Simulation summary

Calculations on WSSe bilayer halfway between AbA BcB and AbA CaC stacking, lower layer S-W-Se and upper layer Se-W-S from the bottom (biaxially strained by -4%, stacking written from the bottom layer up, anion sites capitalized) with r²SCAN+rVV10 (remark: not checked against measurements) yield a stacking energy relative to AbA BcB of 10.54 meV per unit cell and a distance from the top atomic plane of the lower layer to the bottom atomic plane of the upper layer of 3.467 Å.